| Formula | Symmetry | Case | Method | Theoretical target G0W0 bandgap for the scissors-shifted spectrum [eV] |
|---|---|---|---|---|
| Rb2Si4O9 | P63/m | gap: G0W0, wavelength: 193, thickness: 500 | G₀W₀@r2SCAN | 8.27 |